Calculated properties

Calculations on MgZnSe2 (P4/mmm) with PBE yield a density ρ of 5.099 g/cm³, an avg. NN distance r_NN of 2.720 Å, a mean nearest-neighbour (NN) distance of magnesium for a coordination number of 6 of 2.722 Å and a mean nearest-neighbour (NN) distance of zinc for a coordination number of 6 of 2.722 Å.
With PBEsol, we obtain for Al2InGa9N12 (P31m) a density ρ of 5.803 g/cm³, an avg. NN distance r_NN of 1.935 Å, a lattice parameter a of 5.539 Å, a c-axis length of 10.39 Å, a mean nearest-neighbour (NN) distance of indium for a coordination number of 4 of 2.125 Å and a mean nearest-neighbour (NN) distance of aluminum for a coordination number of 4 of 1.888 Å.
Calculations on indium gallium aluminum oxide (In2GaAlO6) (R3) with LDA yield a density ρ of 6.665 g/cm³, an avg. NN distance r_NN of 1.944 Å, a lattice parameter a of 5.124 Å, a c-axis length of 13.88 Å, a mean nearest-neighbour (NN) distance of indium for a coordination number of 6 of 2.167 Å and a mean nearest-neighbour (NN) distance of gallium for a coordination number of 6 of 1.993 Å.
Calculations on Sn4La2NaKO12 (Pmm2) with PBE yield a density ρ of 6.074 g/cm³, an avg. NN distance r_NN of 2.203 Å, a lattice parameter a of 5.771 Å, a b-axis length of 8.262 Å, a c-axis length of 5.772 Å and a mean nearest-neighbour (NN) distance of potassium for a coordination number of 12 of 3.033 Å.